Simulation summary

We ran rVV10 on Hf2PdTe3Se3 (space group R3) and found that its single-crystal elastic constant C44 is 8.49 GPa and its polycrystalline Poisson's ratio ν (Hill average) is 0.312.

We ran r2SCAN on CsKLiInCl₆ (space group P3m1, no. 156) and found that its E_form is -1.93 eV/atom.

We ran HSE06 on Y₅Mg (space group P6̄m2, no. 187) and found that its average DOS within approximately ±0.2 eV of the Fermi level is 1.326 states/eV per atom, its GH is 15.75 GPa, its VRH-averaged elastic modulus E is 41.48 GPa, its single-crystal elastic constant C11 is 55.17 GPa, its single-crystal elastic constant C12 is 29.42 GPa and its single-crystal elastic constant C13 is 25.80 GPa.

We ran r²SCAN+SOC on LaAu₄Sn (space group P6/mmm, no. 191) and found that its E_form is -0.50 eV/atom.